SrNiMnGe2 (space group I-4m2) by vdW-DF => density of electronic states g(E) within roughly 0.2 eV on either side of the Fermi level 0.622 states/eV per atom, degree of spin polarisation around EF 11.73 %, largest local magnetic moment (spin contribution) 2.827 μ_B